Computed values

According to LAK on r2SCAN geometries, an O atom (bonded to 2 In and 1 Ga at 1.86 to 2.35 Å) in amorphous oxide of In and Ga in the atomic ratio 1:2 (quenched sample no. 4, free of defects) (remark: such values missed their lab check; a learned potential made the glass) has a quadrupole coupling C_Q of ¹⁷O of 3.96 MHz. According to r2SCAN+rVV10, vacancy-compensated ZrO$_2$:Al (space group Pca21, 6.25 at.% Al on a cation basis, 1.56% of O sites empty, dopants filling neighboring cation planes ⊥ c in turn) (Zr$_{30}$Al$_2$O$_{63}$ supercell, zero stress) has a mean static permittivity (at fixed strain) of 25.3, a static permittivity along the long axis a (at fixed strain) of 20.9, a static permittivity along b (at fixed strain) of 26.7 and a static permittivity along the polar axis c (at fixed strain) of 28.4. According to harmonic transition-state theory on rev-vdW-DF2, the dissociation of adsorbed SiI$_3$N(CH$_3$)$_2$ to adsorbed SiI$_2$N(CH$_3$)$_2$ and I on Sc/Si-terminated ScSi(010) (unit cell with c < a < b) (remark: this method missed its lab check on barriers; it probably has a faster way to split; no saddle, as the path falls straight to the products; a reactant or product has no intact minimum) has a log10 of the backward rate constant in s⁻¹ (300 °C, per site at unit coverages) of -18.1. At the PBEsol ΔSCF on r2SCAN+rVV10 geometries level, a Ru atom (bonded to 7 C, and to 2 Al and Ru of the surface) of intact adsorbed (2,4-dimethylpentadienyl)(ethylcyclopentadienyl)ruthenium on bare RuAl(110) (coverage 1.00 per nm²) (remark: its lab check passed, but had no case like this; partly dissociated, with a bond stretched by over 18%; its calibration, in a metal, may not carry over; less sure for a transition metal in a compound) shows a core-level Ru 3d5/2 binding energy (from the Fermi level, calibrated to one measured line) of 279.81 eV.